Calculated properties

According to r2SCAN, Nb2CuZn3Ga2 [#69] (spin-orbit: if heavy) has a phonon-limited resistivity at 300 K along the best direction in r2SCAN, with any correction for spin-orbit coupling of 9.32 μΩ cm, a ratio of the highest to the lowest resistivity by direction in r2SCAN, with any correction for spin-orbit coupling of 1.36, a phonon-limited resistivity at 77 K by Ziman's formula in r2SCAN, with any correction for spin-orbit coupling of 1.38 μΩ cm, a rise of the phonon-limited resistivity with temperature at 300 K in r2SCAN, with any correction for spin-orbit coupling of 0.371 % per K, a Drude lifetime of the electrons at 300 K in r2SCAN, with any correction for spin-orbit coupling of 22.7 fs and a plasma energy in r2SCAN, with any correction for spin-orbit coupling of 4.55 eV.
According to r2SCAN, ScTiRu2 [#225] (spin-orbit: if heavy) has a phonon-limited resistivity at 300 K along the best direction in r2SCAN, with any correction for spin-orbit coupling of 5.88 μΩ cm, a ratio of the highest to the lowest resistivity by direction in r2SCAN, with any correction for spin-orbit coupling of 1.00, a phonon-limited resistivity at 77 K by Ziman's formula in r2SCAN, with any correction for spin-orbit coupling of 0.73 μΩ cm, a rise of the phonon-limited resistivity with temperature at 300 K in r2SCAN, with any correction for spin-orbit coupling of 0.378 % per K, a Drude lifetime of the electrons at 300 K in r2SCAN, with any correction for spin-orbit coupling of 21.4 fs and a plasma energy in r2SCAN, with any correction for spin-orbit coupling of 6.23 eV.
According to r2SCAN, BaGaC3 [#191] (spin-orbit: if heavy) has a phonon-limited resistivity at 300 K along the best direction in r2SCAN, with any correction for spin-orbit coupling of 21.93 μΩ cm, a ratio of the highest to the lowest resistivity by direction in r2SCAN, with any correction for spin-orbit coupling of 4.65, a phonon-limited resistivity at 77 K by Ziman's formula in r2SCAN, with any correction for spin-orbit coupling of 5.74 μΩ cm, a rise of the phonon-limited resistivity with temperature at 300 K in r2SCAN, with any correction for spin-orbit coupling of 0.378 % per K, a Drude lifetime of the electrons at 300 K in r2SCAN, with any correction for spin-orbit coupling of 11.5 fs and a plasma energy in r2SCAN, with any correction for spin-orbit coupling of 3.78 eV.
At the r2SCAN level, ZrTiCN [#160] (spin-orbit: if heavy) shows a phonon-limited resistivity at 300 K along the best direction in r2SCAN, with any correction for spin-orbit coupling of 14.53 μΩ cm, a ratio of the highest to the lowest resistivity by direction in r2SCAN, with any correction for spin-orbit coupling of 1.09, a phonon-limited resistivity at 77 K by Ziman's formula in r2SCAN, with any correction for spin-orbit coupling of 0.98 μΩ cm, a rise of the phonon-limited resistivity with temperature at 300 K of 0.472 % per K, a Drude lifetime of the electrons at 300 K in r2SCAN, with any correction for spin-orbit coupling of 8.5 fs and a plasma energy in r2SCAN, with any correction for spin-orbit coupling of 6.09 eV.
At the r2SCAN level, Y4C2F [Imma] shows a phonon-limited resistivity at 300 K along the best direction in r2SCAN, with any correction for spin-orbit coupling of 37.63 μΩ cm.
At the r2SCAN level, Ti5Si3B [#193] (spin-orbit: if heavy) shows a phonon-limited resistivity at 300 K along the best direction in r2SCAN, with any correction for spin-orbit coupling of 47.33 μΩ cm, a ratio of the highest to the lowest resistivity by direction in r2SCAN, with any correction for spin-orbit coupling of 2.50, a phonon-limited resistivity at 77 K by Ziman's formula in r2SCAN, with any correction for spin-orbit coupling of 9.55 μΩ cm, a rise of the phonon-limited resistivity with temperature at 300 K in r2SCAN, with any correction for spin-orbit coupling of 0.393 % per K, a Drude lifetime of the electrons at 300 K in r2SCAN, with any correction for spin-orbit coupling of 6.8 fs and a plasma energy in r2SCAN, with any correction for spin-orbit coupling of 3.03 eV.
According to r2SCAN, Sc4As3S [Cmmm] has a phonon-limited resistivity at 300 K along the best direction in r2SCAN, with any correction for spin-orbit coupling of 16.15 μΩ cm.
According to r2SCAN, SrCu2Si2 [#139] (spin-orbit: if heavy) has a phonon-limited resistivity at 300 K along the best direction in r2SCAN, with any correction for spin-orbit coupling of 7.76 μΩ cm, a ratio of the highest to the lowest resistivity by direction in r2SCAN, with any correction for spin-orbit coupling of 1.52, a phonon-limited resistivity at 77 K by Ziman's formula in r2SCAN, with any correction for spin-orbit coupling of 1.32 μΩ cm, a rise of the phonon-limited resistivity with temperature at 300 K in r2SCAN, with any correction for spin-orbit coupling of 0.384 % per K, a Drude lifetime of the electrons at 300 K in r2SCAN, with any correction for spin-orbit coupling of 14.3 fs and a plasma energy in r2SCAN, with any correction for spin-orbit coupling of 5.83 eV.
According to r2SCAN, Y4BS3 [I4/mmm] (spin-orbit: if heavy) has a phonon-limited resistivity at 300 K along the best direction in r2SCAN, with any correction for spin-orbit coupling of 23.48 μΩ cm, a ratio of the highest to the lowest resistivity by direction in r2SCAN, with any correction for spin-orbit coupling of 1.44, a phonon-limited resistivity at 77 K by Ziman's formula in r2SCAN, with any correction for spin-orbit coupling of 2.99 μΩ cm, a rise of the phonon-limited resistivity with temperature at 300 K in r2SCAN, with any correction for spin-orbit coupling of 0.395 % per K, a Drude lifetime of the electrons at 300 K in r2SCAN, with any correction for spin-orbit coupling of 15.7 fs and a plasma energy in r2SCAN, with any correction for spin-orbit coupling of 3.45 eV.
At the r2SCAN level, Nb2AsSe [#187] (spin-orbit: if heavy) shows a phonon-limited resistivity at 300 K along the best direction in r2SCAN, with any correction for spin-orbit coupling of 13.33 μΩ cm, a ratio of the highest to the lowest resistivity by direction in r2SCAN, with any correction for spin-orbit coupling of 1.65, a phonon-limited resistivity at 77 K by Ziman's formula of 2.32 μΩ cm, a rise of the phonon-limited resistivity with temperature at 300 K in r2SCAN, with any correction for spin-orbit coupling of 0.374 % per K, a Drude lifetime of the electrons at 300 K in r2SCAN, with any correction for spin-orbit coupling of 13.8 fs and a plasma energy in r2SCAN, with any correction for spin-orbit coupling of 4.42 eV.
According to r2SCAN, LiRh2Ga3 [P-3m1] (spin-orbit: if heavy) has a phonon-limited resistivity at 300 K along the best direction in r2SCAN, with any correction for spin-orbit coupling of 16.05 μΩ cm, a ratio of the highest to the lowest resistivity by direction in r2SCAN, with any correction for spin-orbit coupling of 1.61, a phonon-limited resistivity at 77 K by Ziman's formula in r2SCAN, with any correction for spin-orbit coupling of 3.44 μΩ cm, a rise of the phonon-limited resistivity with temperature at 300 K in r2SCAN, with any correction for spin-orbit coupling of 0.353 % per K, a Drude lifetime of the electrons at 300 K in r2SCAN, with any correction for spin-orbit coupling of 7.8 fs and a plasma energy in r2SCAN, with any correction for spin-orbit coupling of 5.83 eV.
At the r2SCAN level, Sc3Se4 [#221] (spin-orbit: if heavy) shows a phonon-limited resistivity at 300 K along the best direction in r2SCAN, with any correction for spin-orbit coupling of 29.48 μΩ cm, a ratio of the highest to the lowest resistivity by direction in r2SCAN, with any correction for spin-orbit coupling of 1.00, a phonon-limited resistivity at 77 K by Ziman's formula of 3.18 μΩ cm, a rise of the phonon-limited resistivity with temperature at 300 K in r2SCAN, with any correction for spin-orbit coupling of 0.382 % per K, a Drude lifetime of the electrons at 300 K in r2SCAN, with any correction for spin-orbit coupling of 13.8 fs and a plasma energy in r2SCAN, with any correction for spin-orbit coupling of 3.47 eV.
According to r2SCAN, Sc2TiB4S [#187] (spin-orbit: if heavy) has a phonon-limited resistivity at 300 K along the best direction in r2SCAN, with any correction for spin-orbit coupling of 10.83 μΩ cm, a ratio of the highest to the lowest resistivity by direction in r2SCAN, with any correction for spin-orbit coupling of 8.14, a phonon-limited resistivity at 77 K by Ziman's formula in r2SCAN, with any correction for spin-orbit coupling of 0.55 μΩ cm, a rise of the phonon-limited resistivity with temperature at 300 K of 0.508 % per K, a Drude lifetime of the electrons at 300 K in r2SCAN, with any correction for spin-orbit coupling of 20.6 fs and a plasma energy in r2SCAN, with any correction for spin-orbit coupling of 3.94 eV.
At the r2SCAN level, ScGeSe [#129] (spin-orbit: if heavy) shows a phonon-limited resistivity at 300 K along the best direction in r2SCAN, with any correction for spin-orbit coupling of 16.79 μΩ cm, a ratio of the highest to the lowest resistivity by direction in r2SCAN, with any correction for spin-orbit coupling of 17.07, a phonon-limited resistivity at 77 K by Ziman's formula in r2SCAN, with any correction for spin-orbit coupling of 3.88 μΩ cm, a rise of the phonon-limited resistivity with temperature at 300 K in r2SCAN, with any correction for spin-orbit coupling of 0.360 % per K, a Drude lifetime of the electrons at 300 K in r2SCAN, with any correction for spin-orbit coupling of 6.9 fs and a plasma energy in r2SCAN, with any correction for spin-orbit coupling of 5.39 eV.
At the r2SCAN level, Zr5Al2SiN [#12] (spin-orbit: if heavy) shows a phonon-limited resistivity at 300 K along the best direction in r2SCAN, with any correction for spin-orbit coupling of 95.75 μΩ cm, a ratio of the highest to the lowest resistivity by direction in r2SCAN, with any correction for spin-orbit coupling of 2.28, a phonon-limited resistivity at 77 K by Ziman's formula in r2SCAN, with any correction for spin-orbit coupling of 25.86 μΩ cm, a rise of the phonon-limited resistivity with temperature at 300 K in r2SCAN, with any correction for spin-orbit coupling of 0.362 % per K, a Drude lifetime of the electrons at 300 K in r2SCAN, with any correction for spin-orbit coupling of 6.1 fs and a plasma energy in r2SCAN, with any correction for spin-orbit coupling of 2.32 eV.
At the r2SCAN level, YNiAlSi [Cmcm] (spin-orbit: if heavy) shows a phonon-limited resistivity at 300 K along the best direction in r2SCAN, with any correction for spin-orbit coupling of 13.88 μΩ cm, a ratio of the highest to the lowest resistivity by direction in r2SCAN, with any correction for spin-orbit coupling of 2.33, a phonon-limited resistivity at 77 K by Ziman's formula in r2SCAN, with any correction for spin-orbit coupling of 2.43 μΩ cm, a rise of the phonon-limited resistivity with temperature at 300 K in r2SCAN, with any correction for spin-orbit coupling of 0.382 % per K, a Drude lifetime of the electrons at 300 K in r2SCAN, with any correction for spin-orbit coupling of 10.8 fs and a plasma energy in r2SCAN, with any correction for spin-orbit coupling of 4.90 eV.